Compound & Theory & Remark & V_doped − V_undoped [Å^3] & Residual energy after dopant removal [eV] & Magnitude of the residual volume change ΔV_res after dopant removal [Å^3] \\
\hline
Sb_Si at the a-Ti0.50Si0.50/Si contact (plane 2, site 1, 4 Si neighbours, sample 1) & r2SCAN meta-GGA & - & 10.1 & 0.00060 & 0.020 \\
As-for-Si substitution in layer 1 of a-Ti0.50Si0.50/Si interface sample 1 (site 4, NN: 4 Ti + 3 Si) & r2SCAN meta-GGA & - & 3.94 & 0.00020 & 0.17 \\
gallium replacing silicon at site 1 (surrounded by 2 Ge and 2 Si) in atomic layer 1 of sample 13 of an amorphous Ti0.50(Si,Ge)0.50 contact on Si0.5Ge0.5 & r2SCAN meta-GGA & - & 2.37 & 0.00044 & 0.013 \\
sample 1 of the a-Ti0.62(Si,Ge)0.38/Si0.5Ge0.5 contact stack with P in place of Ge in the film (site 4, coordination shell of 4 Ti, 1 Ge and 2 Si) & r2SCAN meta-GGA & - & -1.37 & 0.00012 & 0.27 \\
P_Si at the a-Ni0.50Si0.50/Si contact (plane 2, site 1, 4 Si neighbours, sample 3) & r2SCAN meta-GGA & - & -0.849 & 0.00082 & 0.35 \\
P-doped a-Ti0.50Si0.50/Si contact (sample 14, dopant on Si site 11 in the film, coordination 8 Ti + 1 Si) & r2SCAN meta-GGA & - & -1.52 & -0.00031 & 0.041 \\
Ga for Si in the film (site 10, with 4 Ti and 3 Si as neighbours) at a contact of amorphous Ti0.50Si0.50 on Si, wide sample 10 & r2SCAN meta-GGA & - & 1.28 & 0.0017 & 0.95 \\
B impurity occupying Si site 5 in layer 1 of an amorphous Ti0.50Si0.50 contact to Si (3 Ti and 2 Si neighbors, wide sample 4) & r2SCAN meta-GGA & - & 5.78 & -0.00028 & 0.25 \\
Sn for Si in plane 4 (site 2, with 4 Si as neighbours) at a contact of amorphous Ti0.33(Si,Ge)0.67 on Si0.5Ge0.5, sample 3 & r2SCAN meta-GGA & - & 7.59 & 0.00012 & 0.13 \\
S for Si in plane 4 (site 3, with 2 Ge and 2 Si as neighbours) at a contact of amorphous Ti0.50(Si,Ge)0.50 on Si0.5Ge0.5, wide sample 3 & r2SCAN meta-GGA & - & 2.56 & 0.0011 & 0.27 \\
As-for-Si substitution in layer 1 of a-Co0.50Si0.50/Si interface sample 2 (site 1, NN: 1 Co + 3 Si) & r2SCAN meta-GGA & - & 4.09 & 0.00060 & 0.059 \\
C in a void of the film (site 2, with 3 Hf and 4 Si as neighbours) at a contact of amorphous Hf0.50Si0.50 on Si, sample 3 & r2SCAN meta-GGA & the film changed & -5.14 & -0.76 & 11 \\